First-principles data

We ran HSE12s on PdCoIn4 (#123) and found that its average volume per atom is 20.5 Å^3/atom.
When Ru2RhCo2Al5 (#6) is calculated with PET-OMat-S (machine-learned potential), the average volume per atom is 12.8 Å^3/atom.
When Cu2PdCo4Pt (P4/mmm) is calculated with LDA, the average volume per atom is 11.5 Å^3/atom.
We ran SevenNet-0 (machine-learned potential) on TaRuCoZn (#216) and found that its average volume per atom is 14.0 Å^3/atom.
We ran PET-OMat-S (machine-learned potential) on Hg6Cd2Se3STe4 (#6) and found that its average volume per atom is 33.1 Å^3/atom.
When Sr2Sn2SeS3 (Cm) is calculated with PET-OMAD-S (machine-learned potential), the average volume per atom is 26.3 Å^3/atom.
We ran HSE06 on MgAg2SiTe4 (#121) and found that its average volume per atom is 31.3 Å^3/atom.
When FeCoSn2 (#123) is calculated with PBEsol, the average volume per atom is 14.9 Å^3/atom.
We ran r²SCAN on Hf3RhS6 (#148) and found that its average volume per atom is 19.5 Å^3/atom.
We ran PET-OMat-S (machine-learned potential) on Cu2In2Se3S (C2) and found that its average volume per atom is 24.4 Å^3/atom.
We ran PBEsol on Sb4SiS8 (#216) and found that its average volume per atom is 25.2 Å^3/atom.
We ran PBEsol on MgCdSn2O6 (#146) and found that its average volume per atom is 12.1 Å^3/atom.